DFT results

Task: estimate the AM05 result for the (11-20) surface of Cd2Hg2SeTe3 (P3m1) (11.3 Å film).
Answer: ionization energy 5.20 eV

Task: estimate the DFT-PBE result for W substituting for Ti in Nb2TiMoN4 (P-3m1) (1 in 4).
Answer: substitution energy 2.01 eV

Task: estimate the DFT-PBEsol result for the (11-20) surface of Mg2Sn2As3 (R3m) (8.1 Å film) (remark: doubtful: it includes the strain energy of another functional's geometry).
Answer: E<sub>surf</sub> 0.63 J m⁻²

Task: estimate the DFT-PBE result for BaAl2Si2O8 (P-3).
Answer: calculated widest DOS gap near the Fermi level E<sub>F</sub> 5.053 eV and calculated energy gap between occupied and unoccupied states 5.053 eV